According to GGA-PBE, Co2Ni4P3 [#38] (remark: doubtful: the cell and its end members may not have kept one structure) has an enthalpy of mixing ΔH_mix from the P-62m end members Ni2P and Co2P of -19.23 meV/atom.